DFT results

When NbIr$_{4}$Zn$_{3}$ [C2/m] is calculated with DFT-PBEsol, the magnetic moment is 0.0 μB per atom.
We ran DFT-r2SCAN on NbOsSi$_{2}$ [Pbam] and found that its magnetic moment is 0.0 μB per atom.
We ran DFT-PBEsol on RbHf3TiN5 [R3m] and found that its magnetic moment is 0.0 μB per atom.
We ran DFT-r2SCAN on Cu$_{4}$ZnAl [Amm2] and found that its magnetic moment is 0.0 μB per atom.
We ran HSE06+D3 on HgCd2SeS2 [Cmc21] and found that its magnetic moment is 0.0 μB per atom.
When HgCdTa$_{2}$O$_{7}$ [Imma] is calculated with DFT-HSE06, the magnetic moment is 0.0 μB per atom.
When Cs2TlBiTe3 [P213] is calculated with r²SCAN+rVV10, the magnetic moment is 0.0 μB per atom.
We ran DFT-r2SCAN on Pt2TlIn [Pmmn] and found that its magnetic moment is 0.0 μB per atom.